second transition state (TS2) of neutral aqueous hydrolysis of the Si–N bond in the Si3N4 cluster model Si(OH)3–NHSiH3, 2 further explicit waters, in pure water, associative path; at this point: Si-N breaks by B3LYP-D4/C-PCM => Si-N distance (bond to the leaving group) 2.385 Å, magnitude of the imaginary frequency 167 cm-1
gas-phase protolysis SiH(N(CH3)2)3 + HCl → SiHCl(N(CH3)2)2 + HN(CH3)2 by ωB97X-D3(BJ) => Si-N distance (reacting bond in the first reactant) 1.72 Å, Si-N Mayer bond order (reacting bond in the first reactant) 1.14, Hirshfeld charge on the Si in the first reactant 0.41 e, H-Cl distance (reacting bond in the second reactant) 1.28 Å, H-Cl Mayer bond order (reacting bond in the second reactant) 0.99
the third intermediate in the aqueous cleavage of the Si-N bond of SiF3-NHSi(OH)3 (a cluster model of silicon nitride) by acid hydrolysis with H3O⁺, 3 further explicit waters, etchant at 1 mol/L, associative path; at this point: adduct by B3LYP-D4/C-PCM => Si-N distance (bond to the leaving group) 1.959 Å, Si-O distance (new bond) 1.662 Å, angle between the new bond and the bond to the leaving group 88 degrees
sixth transition state in the aqueous cleavage of the Si-N bond of Si(NH2)2F-N(SiH3)2 (a cluster model of silicon nitride) by water (helped by NH3), 3 further explicit waters, etchant at 1 mol/L, associative path; at this point: H transfer by B3LYP-D4/C-PCM => Si-N distance (bond to the leaving group) 1.955 Å, magnitude of the imaginary frequency 378 cm-1